Computed values

Crystal & Space group & Case & Method & Remark & Result \\
\hline
vapor-phase abstraction reaction of RuCl4 with hydrogen atoms producing RuCl3 and HCl & - & - & PBE0-D3(BJ)//ωB97X-D3(BJ) & the same calculation in ωB97M-V missed its lab check on activation energies; a ground state's spin is unsure; a far lower saddle may exist & activation enthalpy at 298 K (from separated reactants, quartet path) -170.6 kJ/mol \\
elementary step CHC* → CH* + C* on HfN(100) with mixed Hf/N termination & - & - & RPBE//rev-vdW-DF2 & not checked against measurements; the program warned about an electronic state & reaction energy (each species adsorbed separately) 1.93 eV \\
amorphous mixed oxide of indium, gallium and zinc in the atomic proportions 1:1:4 & - & O atom (neighbours Ga at 1.80 Å (which has 4 O), Zn at 1.88 Å (4 O), Zn at 1.96 Å (4 O); 2.3 Å from the defect) at interstitial H (charge 0; as H on metal; nearest metals Zn at 1.8 Å, Zn at 2.1 Å, Ga at 2.4 Å, Zn at 2.4 Å and Zn at 2.9 Å) & r2SCAN & a learned potential made the glass; this form is never the stable one in HSE06 & isotropic ¹⁷O hyperfine coupling -57.9 MHz; principal ¹⁷O hyperfine value (smallest in size) -38.6 MHz; principal ¹⁷O hyperfine value (middle in size) -39.2 MHz; principal ¹⁷O hyperfine value (largest in size) -95.9 MHz \\
the gas-phase dissociative ionization e⁻ + MoMeCl3 → MoMeCl2⁺ + Cl + 2 e⁻ & - & - & r²SCAN-D4//ωB97X-D3(BJ) & not checked against measurements & thermochemical threshold energy at 0 K 12.16 eV \\
Si(110) with a monolayer of H (one on each outermost Si atom) & - & etch step (*Si)(*SiH)2SiH + H2O(g) → (*SiH)2SiH(OH) + *SiH (H2O breaking the Si-Si back bond), 1.25 nm² cell & HSE06-D3(BJ)//r²SCAN+rVV10 with a ωB97M-V cluster correction & not checked against measurements & adsorption energy before reaction (negative if bound) -0.12 eV; reaction energy (from the separated reactants to the product) -0.22 eV \\
Cu(111) (clean surface) & - & surface Cu atom (bonded to 9 Cu, and to N of the adsorbate; level with the adsorbate-free surface's top heavy atom; one of 3 alike) beside reacted NF3 (split into FN (on Cu) and 2 × F (on Cu)), coverage 1.14 per nm² & r²SCAN on r²SCAN+rVV10 geometries & other products may be lower & Bader charge of Cu (ground state) 0.22 e; Bader charge of Cu (with the core hole, counting its charge) 0.69 e; range of the initial-state Cu 2p3/2 shifts over the like atoms (highest less lowest) 0.07 eV \\
gas-phase ion-pair dissociation e⁻ + CHF$_{2}$CF$_{2}$CHF$_{2}$ → CHF$_{2}$CF$_{2}$CHF⁺ + F⁻ + e⁻ & - & parent molecule: 1,1,2,2,3,3-hexafluoropropane & r²SCAN-D4//ωB97X-D3(BJ) & not checked against measurements & thermochemical threshold energy at 0 K 10.77 eV \\
gas-phase negative ion formation via e⁻ + PtO(OH) → Pt(OH)⁻ + O & - & - & B2GP-PLYP-D3(BJ)//ωB97X-D3(BJ) & not checked against measurements; spin-contaminated & thermochemical threshold energy at 0 K 2.35 eV \\
ZrSi2 & Cmcm & Zr on Si's site paired with one Si vacancy & r2SCAN & this method missed its lab check on diffusion in compounds & migration barrier (along c) 2.04 eV; activation energy of diffusion, formation plus migration (along c, stoichiometric crystal at 300 °C) 6.43 eV \\
molybdenum (110) surface with adsorbed CO & - & 1.12 nm² cell & RPBE//rev-vdW-DF2 & a forced packing, past saturation & mean adsorption energy per adsorbate (negative if bound) (17.8 per nm²) -0.23 eV \\
[Al(C$_{3}$H$_{7}$NO$_{2}$)(OH)(H$_{2}$O)$_{4}$]2+ cation in aqueous media & - & octahedral, singlet, ligand bound by 1 carboxyl O, protonated at amine N; ligand, in any protonation state: β-alaninate & B3LYP-D4/C-PCM with 12 explicit outer waters & - & mean bond length from Al to the ligand's carboxyl O 1.915 Å; mean bond length from Al to hydroxide 1.829 Å; mean bond length from Al to water 1.937 Å; number of hydrogen bonds donated to the outer waters 8; number of hydrogen bonds accepted from the outer waters 3 \\
a-AlF$_{3}$ & - & reaction Al(NMe2)2* + F* → Al vacancy + AlF(NMe2)2(g) at a top Al atom (originally bonded to 5 F), 1.39 nm² cell & HSE06-D3(BJ)//r²SCAN+rVV10 & not checked against measurements; one site of one small amorphous model & desorption energy of the etch product 4.33 eV \\